Calculated properties

Au2ClF3 in P-1 was studied in mBEEF (remark: doubtful: it includes the strain energy of another functional's geometry), where its energy difference ΔE with respect to the C2 arrangement having 50% dissimilar-atom pairs equals -58.28 meV atom⁻¹.